Calculated properties

freestanding (010)-oriented film of θ-phase Al₂O₃ (C2/m, 12 cation layers thick), Miller indices referred to a 11.8 × 2.9 × 5.6 Å cell, clean surface; r2SCAN+rVV10 (remark: not checked against measurements; the k-mesh can miss a band edge); electron affinity (EA) from the bulk conduction band minimum, higher-vacuum-level face 2.10 eV; EA (bulk band edge, lower-vacuum-level surface) 1.96 eV